ZnGa2SnN4 in I-4, neutral O interstitial, 40-atom cell, from the pure elements by DFT-PBEsol → E_f 1.26 eV
LaBiTe in P4/nmm, no. 129, iodine at the tellurium position, 1 in every 8 substituted by DFT-HSE06 (remark: doubtful: it includes the strain energy of another functional's geometry) → energy of substitution -0.20 eV
La8Ir3 in R-3, no. 148 by DFT-PBEsol → calculated energy band gap 0.00 eV
AgGaO2 in Pna21, Zn substituting for Ga, 1 in 8 by r²SCAN+D3(BJ)-ATM (remark: doubtful) → energy of substitution 2.74 eV
HfTaTi2Se8 in Cm, no. 8, neutral interstitial hydrogen, 36 atoms per supercell by HSE06+D3(BJ) → mean density of states in a window of roughly ±0.4 eV centred on EF 0.304 states/eV per atom
Sr2Pd3AgBi4 in P-4m2 by vdW-DF2 → mean density of states in a window of roughly ±0.4 eV centred on EF 0.440 states/eV per atom
CaNi4Ge6 in I-42m by DFT-PBEsol → volume per atom 15.4 Å3/atom
CoNi2Al4 in C2/m, (100) surface, 13.1 Å film by WC → mean density of states in a window of roughly ±0.2 eV centred on EF 0.373 states/eV per atom
NiB in Cmcm, P substituting for B, 1 in 12 by DFT-r2SCAN → mean density of states in a window of roughly ±0.4 eV centred on EF 0.351 states/eV per atom
SrGe2P2 in R-3m, no. 166 by rVV10 → VRH shear modulus G 34.39 GPa, Hill-averaged Young's modulus 82.60 GPa, elastic constant C11 108.9 GPa, elastic constant C12 27.07 GPa, elastic constant C13 24.38 GPa, elastic constant C33 60.97 GPa
Sc5AsTe5 in C2/m, no. 12, (100)-oriented surface, 6.0 Å slab by DFT-r2SCAN → surface formation energy 1.01 J/m²
CrAl2 in I41/amd, (001) surface, 11.5 Å film by DFT-HSE06 → E_vac − EF 4.51 eV
InGa5S6 in P3m1, no. 156, zinc at the indium position, 1 in every 4 substituted by MGGAC (remark: doubtful) → total magnetization of the cell 1 μB
delta-phase Y4Zr3O12 by SevenNet-0+D3(BJ) (machine-learned potential) → VRH shear modulus G 73.75 GPa, Hill-averaged Young's modulus 186.6 GPa, elastic constant C11 314.9 GPa, elastic constant C12 149.5 GPa, elastic constant C13 92.12 GPa, elastic constant C33 110.4 GPa
MgCu2Zn10 in P-1, no. 2, gold at the copper position (site 2 of 2), 1 in every 4 substituted by r²SCAN+rVV10 → mean density of states in a window of roughly ±0.4 eV centred on EF 0.264 states/eV per atom
Fe4Pt3Ni7 in P4/mmm by DFT (LDA) → mean density of states in a window of roughly ±0.4 eV centred on EF 1.255 states/eV per atom, spin polarization near EF -32.17 %, highest spin magnetic moment among all atomic sites 2.575 μB
HfZrAg in I4mm, no. 107, (100)-oriented surface, 4.8 Å slab by DFT-r2SCAN → E_vac − EF 3.62 eV
MgNbRuAl in F-43m, no. 216 by DFT-HSE06 → electron band mass 0.33 m0
Pd14ZnAl in P4/mmm, no. 123, platinum at the palladium position (site 1 of 5), 1 in every 28 substituted by DFT-r2SCAN → a-axis lattice constant 5.520 Å, lattice parameter c 7.751 Å, average of the 12 shortest interatomic distances from the doping site 2.781 Å, volume change per atom 0.050 %
SrNi2Ga2, thin film exposing the (101) face, ≈12-Å-thick layer with the outermost Ga substituted by Al, indices in the ordered crystal's lattice basis by DFT-PBEsol → E_vac − EF 4.12 eV
Ca3PtPd2Ni6 in C2/m, Ag substituting for Ni, 1 in 18 by PET-OMat-S (machine-learned potential) → energy of substitution 0.15 eV
Ta2NbW3 in C2/m by DFT-HSE06 → mean density of states in a window of roughly ±0.4 eV centred on EF 0.626 states/eV per atom
VMo3Ru12 in Imm2, no. 44 by DFT-r2SCAN → volume per atom 13.8 Å3/atom
Ru5Co in R32, no. 155, (10-10)-oriented surface, 6.6 Å slab by DFT-r2SCAN → surface formation energy 3.16 J/m²